Calculated properties

[r2SCAN] GaP with 45% InP, doped with 10^18.85 cm⁻³ Mg, grown at 1000 °C with anion share 0.5 and 10^−1 bar of hydrogen, annealed at 475 °C: log10 of the hole concentration in cm⁻³ = 18.85, log₁₀ of the charge carried by compensating defects in e per cm³ = 14.61, supersaturation (μ − μ_sat) = -0.246 eV
[optB86b-vdW] Cu2CdI4 (I-42m): ρ_calc = 5.50 g/cm^3, energy relative to the most stable decomposition products = 24 meV atom⁻¹
[r2SCAN] CuGaO₂ doped to 10^20.45 cm⁻³ with sodium and grown in a hydrogen ambient (10^0 bar, 1100 °C, anion share 1, copper share 1) (remark: hydrogen from H2 or its compound with the anion, whichever gives it the lower chemical potential): log10 of the hole concentration in cm⁻³ = 20.24, log₁₀ of the charge carried by compensating defects in e per cm³ = 16.19, log₁₀ of the solubility C_sol in cm⁻³ = 20.49, supersaturation (μ − μ_sat) = -0.0128 eV
[r2SCAN] Ir₂TiSn (No. 225): net magnetic moment μ = 0.50 μB per atom
[r2SCAN+rVV10] LaPd₃Se₄ (No. 223): net magnetic moment μ = 0.00 μB per atom
[r2SCAN] Cu2O, doped with 10^18 cm⁻³ Na, grown at 900 °C with anion share 0.4: log₁₀ of the charge carried by compensating defects in e per cm³ = 16.23
[r2SCAN] Hf2Ti2MoSn3 (C2/m) (remark: the magnetic order is undecided): largest atomic magnetic moment = 0.49 μB, net magnetization = 0.04 T, absolute DOS spin polarization at EF = 5 %, ferromagnetic stabilization energy relative to the lowest competing magnetic order = -0.2 meV per magnetic atom
[r2SCAN] Cs2SiTeSe2 (C2/m): cell volume per atom = 40.2 Å³/atom
[rev-vdW-DF2] Zr₂CBr₂ (No. 166): ρ_calc = 5.87 g/cm^3, energy relative to the most stable decomposition products = -106 meV atom⁻¹, DOS at EF = 0.26 per eV per atom
[PBE] RbLi₅O₃ (No. 123): cell volume per atom = 11.2 Å³/atom
[r2SCAN] Chevrel-phase ErMo₆Se₈: ρ_calc = 7.45 g/cm^3, energy relative to the most stable decomposition products = 23 meV atom⁻¹, DOS at EF = 0.50 per eV per atom
[PBE] SrAlH4Cl (Pmmn): cell volume per atom = 14.8 Å³/atom
[r2SCAN+rVV10] Pa₂Mo (No. 140), (211) facet (remark: perhaps lowered by a distortion): surface energy σ = 1.71 J/m2
[HSE06] TiGeO₃ (No. 148): theoretical band gap = 2.16 eV
[r2SCAN+rVV10] Ba₃BiBO₃ (No. 194): cell volume per atom = 24.9 Å³/atom
[r2SCAN] TiNbSi3Sb (Cmcm): ρ_calc = 5.89 g/cm^3, energy relative to the most stable decomposition products = 64 meV atom⁻¹, energy of cohesion = 5.08 eV atom⁻¹, DOS at EF = 0.33 per eV per atom